According to PET-MAD-S 1.6 (machine-learned potential), body-centered cubic rubidium has an elastic constant C11 of 2.56 GPa, an elastic constant C12 of 2.59 GPa and an elastic constant C44 of 1.90 GPa. When it is measured, the C11 is 2.89 GPa (single crystal, 298 K), the C12 is 2.5 GPa (bcc, 298 K) and the C44 is 1.71 GPa (cubic, single crystal, 170 K).
At the MACE-MPA-0 (machine-learned potential) level, rhombohedral zinc germanium nitride (R$\bar{3}$m, No. 166) shows an elastic constant C11 of 341.9 GPa, an elastic constant C12 of 131.9 GPa, an elastic constant C13 of 65.52 GPa, an elastic constant C33 of 352.4 GPa and an elastic constant C44 of -3.73 GPa.
At the PBEsol level, hexagonal SnPdAu$_2$ (P$\bar{6}$m2, No. 187) (remark: doubtful: the cell is unstable against strain in DFT) shows an elastic constant C11 of 102.1 GPa, an elastic constant C12 of 125.9 GPa, an elastic constant C13 of 107.4 GPa, an elastic constant C33 of 157.2 GPa and an elastic constant C44 of 31.55 GPa.
According to PBEsol, HfSiC2 (R3m) (+1% biaxial strain in the (0001) plane) has an elastic constant C11 of 274.6 GPa, an elastic constant C12 of 88.45 GPa, an elastic constant C13 of 97.03 GPa, an elastic constant C33 of 357.8 GPa and an elastic constant C44 of -2.67 GPa.
According to r²SCAN, cubic W$_3$Nb (Pm$\bar{3}$m, No. 221) (in the NbIr$_3$ lattice) (remark: doubtful) has an elastic constant C11 of -70.41 GPa.
At the PET-OMAD-S (machine-learned potential) level, cubic SnAg$_2$Y (Fm$\bar{3}$m, No. 225) shows an elastic constant C11 of 77.65 GPa, an elastic constant C12 of 77.71 GPa and an elastic constant C44 of 37.10 GPa.
According to SevenNet-0 (machine-learned potential), trigonal Cu$_3$Pt$_2$ (P$\bar{3}$m1, No. 164) has an elastic constant C11 of 151.9 GPa, an elastic constant C12 of 143.4 GPa, an elastic constant C13 of 83.11 GPa, an elastic constant C33 of 237.7 GPa and an elastic constant C44 of -8.52 GPa.
According to r²SCAN, NiMo (Pm-3m) (remark: doubtful: the cell is unstable against strain in DFT) has an elastic constant C11 of 117.9 GPa, an elastic constant C12 of 318.0 GPa and an elastic constant C44 of 74.58 GPa.
According to PET-OMAD-S (machine-learned potential), cubic SnPt$_2$Y (Fm$\bar{3}$m, No. 225) has an elastic constant C11 of 143.7 GPa, an elastic constant C12 of 124.4 GPa and an elastic constant C44 of -25.35 GPa.
According to r²SCAN, CuIr (P4/mmm) (remark: doubtful) has an elastic constant C11 of 383.7 GPa.
According to PBEsol, tetragonal GaYN$_2$ (I$\bar{4}$2d, No. 122) (remark: doubtful: the cell is unstable against strain in DFT) has an elastic constant C11 of 364.6 GPa, an elastic constant C12 of 114.1 GPa, an elastic constant C13 of 105.6 GPa, an elastic constant C33 of 105.0 GPa and an elastic constant C44 of 63.20 GPa.
At the PET-OMAD-S (machine-learned potential) level, rhombohedral GaScN$_2$ (R$\bar{3}$m, No. 166) (in the ScInN$_2$ lattice) shows an elastic constant C11 of 251.9 GPa, an elastic constant C12 of 68.92 GPa, an elastic constant C13 of 11.57 GPa, an elastic constant C33 of 287.6 GPa and an elastic constant C44 of 21.01 GPa.